Calculated properties

Compound; Space group; System; Theory; Remark; Result
cubic Y2O3; Ia-3; vacancy of O next to interstitial H, charge +1, atom: Y with 5 O at 2.19 to 2.30 Å and 1 H at 2.38 Å, 2.4 Å from the defect; r2SCAN ΔSCF; "such values missed their lab check, which had only other elements; the H fills the vacancy"; "Y 3d core-level shift relative to the same site in the perfect crystal 0.43 eV; Y 3d BE shift referenced to the mean over Y sites in the pristine host 0.40 eV; initial-state component of the yttrium 3d XPS chemical shift, referenced to the same crystallographic site in the defect-free host 0.48 eV; screening contribution to the Y 3d binding-energy shift with respect to the corresponding site in the pristine crystal -0.05 eV"
AlN; -; defect pair of an Y atom occupying an Al lattice site and a Si atom occupying an Al lattice site (Y_Al–Si_Al), charge -1, atom: Y with 5 N at 2.16 to 2.94 Å and 1 Si at 2.72 Å, part of the defect; r2SCAN ΔSCF; such values missed their lab check, which had only other elements; "Y 3d core-level binding energy shift relative to substitutional Y on the Al site in charge state 0 -1.28 eV; Y 3d initial-state CLS vs. Y_Al (q = 0) -1.02 eV; final-state screening term in ΔEB(Y 3d) relative to Y_Al(q = 0) -0.26 eV"
A-type La2O3; -; defect pair of an Y atom occupying a La lattice site and a F atom occupying an O lattice site (Y_La–F_O), charge +1, on the O site with 6 La at 2.73 Å, atom: Y with 6 O at 2.20 to 2.58 Å and 1 F at 2.86 Å, part of the defect; PBEsol ΔSCF on r2SCAN geometries; such values missed their lab check, which had only other elements; Y 3d core-level binding energy shift relative to substitutional Y on the La site in charge state 0 0.10 eV
monoclinic ZrO2; P21/c; Y on Zr's site next to interstitial H, charge 0, atom: Y with 7 O at 2.16 to 2.36 Å and 1 H at 2.73 Å, part of the defect; HSE06 ΔSCF on r2SCAN geometries; such values missed their lab check, which had only other elements; Y 3d core-level binding energy shift relative to substitutional Y on the Zr site in charge state -1 0.39 eV